| Crystal | System | Theory | Remark | C_Q (e²qQ/h) of ²H [MHz] | Quadrupolar asymmetry |
|---|---|---|---|---|---|
| amorphous multicomponent oxide with In, Ga and Zn cations in a mole ratio of 2:3:1 | H atom (neighbours Ga at 1.53 Å (which has 3 O), Ga at 2.10 Å (5 O); nearest O at 2.30 and 2.45 Å) at an O vacancy with one H 3.9 Å away (charge -1; as H on metal; the missing O was bonded to 1 In, 2 Ga and 1 Zn; the metals nearest to the vacant site are Zn at 1.5 Å, Ga at 1.8 Å, Ga at 2.1 Å, Zn at 2.6 Å and In at 3.6 Å) | HSE06 on r²SCAN geometries | such values missed their lab check, which had only other elements; a learned potential made the glass; metals trap two of the electrons, and in HSE06 such forms are almost never as stable as charge +1 | 0.090 | 0.24 |
| amorphous multicomponent oxide with In, Ga and Zn cations in a mole ratio of 3:2:1 | H atom (neighbours Ga at 1.64 Å (which has 3 O), In at 2.29 Å (5 O); nearest O at 2.60 and 2.70 Å) at an O vacancy holding two H (charge +2; as one H on metal and a hydroxyl; the missing O was bonded to 2 In and 2 Ga; nearest metals Ga at 1.7 Å, In at 2.3 Å, In at 2.4 Å, Ga at 2.6 Å and In at 3.5 Å) | r²SCAN | such values missed their lab check, which had only other elements; a learned potential made the glass | 0.057 | 0.29 |
| amorphous multicomponent oxide with In, Ga and Zn cations in a mole ratio of 1:4:1 | H atom (neighbours Ga at 1.59 Å (which has 3 O), Ga at 2.14 Å (2 O); nearest O at 2.64 and 2.88 Å) at an O vacancy holding one H (charge -1; as H on metal; the missing O was bonded to 3 Ga; nearest metals Ga at 1.5 Å, Ga at 2.1 Å, Ga at 2.4 Å, Ga at 3.7 Å and Ga at 3.8 Å) | LAK on r²SCAN geometries | such values missed their lab check, which had only other elements; a learned potential made the glass; metals trap two of the electrons, and in HSE06 such forms are almost never as stable as charge +1 | 0.077 | 0.07 |
| amorphous multicomponent oxide with In, Ga and Zn cations in a mole ratio of 5:1:6 | H atom (of a hydroxyl; nearest O at 0.984 and 1.92 Å; its O has Zn at 2.01 Å (which has 4 O), In at 2.21 Å (6 O), In at 2.22 Å (6 O)) at interstitial H (charge +1; as a hydroxyl; nearest metals Zn at 2.4 Å, Ga at 2.5 Å, In at 2.7 Å, In at 2.7 Å and In at 3.0 Å) | HSE06 on r²SCAN geometries | such values missed their lab check, which had only other elements; a learned potential made the glass; includes a lasting rearrangement of the glass | 0.239 | 0.02 |